| crystal | symmetry | system | functional | remark | result |
|---|---|---|---|---|---|
| orthorhombic ordered PtTe0.5Se1.5 | Pmc21, orthorhombic | - | MS1 | - | average DOS within approximately ±0.4 eV of the Fermi level 0.332 states/eV per atom |
| monoclinic BaCO3 | P21/m | - | DSH | - | calculated largest gap near EF 8.954 eV; calculated highest occupied to lowest unoccupied eigenvalue gap 8.954 eV |
| (101) tetragonal Al4BaPt4 surface | I4/m, tetragonal | film thickness 8.2 Å | PET-MAD-S 1.6 (machine-learned potential) | - | E_surf 1.50 J/m2 |
| (100) tetragonal In3Zn2 surface | P4/mbm, tetragonal | film thickness 10.8 Å | HSE06 hybrid DFT | doubtful: it includes the strain energy of another functional's geometry | E_surf 0.52 J/m2 |
| HfTiMo2N2 | Imma | - | r2SCAN+D3(BJ)-ATM | - | average DOS within approximately ±0.4 eV of the Fermi level 0.464 states/eV per atom; mixing enthalpy with respect to P4/nmm HfMoN and P4/nmm TiMoN 18.68 meV per atom |
| (100) monoclinic Hf2PdSi2 surface | C2/m, monoclinic | film thickness 4.5 Å | r2SCAN meta-GGA | - | average DOS within approximately ±0.2 eV of the Fermi level 0.638 states/eV per atom |
| (001) orthorhombic CoGe2Hf3 surface | Pnma, orthorhombic | film thickness 15.4 Å | DFT (PBEsol) | - | average DOS within approximately ±0.2 eV of the Fermi level 0.760 states/eV per atom |
| Au3In2Bi2 | C2/m | (110) surface, 8.1 Å film | optB88-vdW | doubtful: it includes the strain energy of another functional's geometry | E_surf 0.65 J/m2 |
| Mo3NS5Se6Ta3 | - | isolated sheet, large pair separation | r2SCAN meta-GGA | - | average DOS within approximately ±0.4 eV of the Fermi level 0.465 states/eV per atom; energy of the pair relative to the two isolated defects -0.178 eV |
| bcc molybdenum | - | substitutional Sc, 1 of 32 replaced | r2SCAN meta-GGA | - | cell parameter a 3.157 Å; ⟨dNN⟩ (dopant site, 8-fold coordination) 2.789 Å; volumetric strain based on volume per atom 0.579 % |
| hexagonal Co4Ni3 | P63/m, hexagonal | - | HSE06 hybrid DFT | - | average DOS within approximately ±0.4 eV of the Fermi level 0.242 states/eV per atom; electron spin polarization in an energy window around EF -14.35 %; highest spin magnetic moment among all atomic sites 2.163 μ_B |
| trigonal C3HfNbTa | P3m1, trigonal | C-site Si (site 5 of 6), 1 of 24 replaced | r2SCAN meta-GGA | - | cell parameter a 3.189 Å; lattice parameter c 16.07 Å; volumetric strain based on volume per atom 2.051 % |
| (110) tetragonal Al3AuRu2 surface | P4/mmm, tetragonal | film thickness 8.7 Å | MS0 | doubtful: it includes the strain energy of another functional's geometry | E_surf 2.01 J/m2 |
| monoclinic Ag6Al | C2/m, monoclinic | - | EAM (force field) | - | bulk modulus B 99 GPa |
| tetragonal Al3B2Fe4 | P4/mmm, tetragonal | - | r2SCAN meta-GGA | - | average DOS within approximately ±0.4 eV of the Fermi level 0.417 states/eV per atom |
| Ti2Co7 | Fmmm | (001) surface, 11.6 Å film | SevenNet-l3i5 (machine-learned potential) | - | E_surf 1.89 J/m2 |
| L21 Ru2SnZr | - | neutral Ru-on-Sn antisite defect, 32-atom host supercell | DFT-LDA | doubtful: the average over energy may be far from the value at the Fermi level itself, and can even change the other way | average DOS within approximately ±0.4 eV of the Fermi level 0.429 states/eV per atom |
| (100) tetragonal ordered Mg0.2Hg0.8Se surface | I-4m2, tetragonal | film thickness 6.5 Å | r2SCAN meta-GGA | - | mean nearest-neighbour distance 2.604 Å; distance between the top and bottom atomic planes of the slab 4.804 Å; closest atom–atom distance 2.514 Å |
| PbSnSTe | P21/m | (010) surface, 6.5 Å film | r2SCAN meta-GGA | - | E_surf 0.35 J/m2 |
| Ag12InAl3 | P4/mmm | - | AM05 | doubtful | average DOS within approximately ±0.4 eV of the Fermi level 0.322 states/eV per atom |
| (010) monoclinic Fe3NiPt2 surface | C2/m, monoclinic | film thickness 7.9 Å | r2SCAN meta-GGA | - | work function Φ 4.37 eV |
| (110) tetragonal Mn5MoV4 surface | P4/mmm, tetragonal | film thickness 6.0 Å | r2SCAN meta-GGA | doubtful: the cells may be in different spin or electronic states, so their differences needn't come from the stated change | mean nearest-neighbour distance 2.488 Å; distance between the top and bottom atomic planes of the slab 4.526 Å; closest atom–atom distance 2.461 Å |
| AuIn2Sn2Sb | R-3m | (11-20) surface, 8.1 Å film | DFT (PBEsol) | - | calculated VBM–CBM gap 0.00 eV |
| MnAu2Ag | I-4m2 | Ni substituting for Ag, 1 in 9 | DFT (PBEsol) | - | average DOS within approximately ±0.4 eV of the Fermi level 0.414 states/eV per atom; electron spin polarization in an energy window around EF -28.75 %; total magnetization of the cell 38.01 μ_B; highest spin magnetic moment among all atomic sites 4.061 μ_B |